First-principles data

* Ca2AuAlO4 (#123): MACE-MPA-0 (machine-learned potential) lowest ω_opt(Γ) (< 0 if imaginary) -181.7 cm-1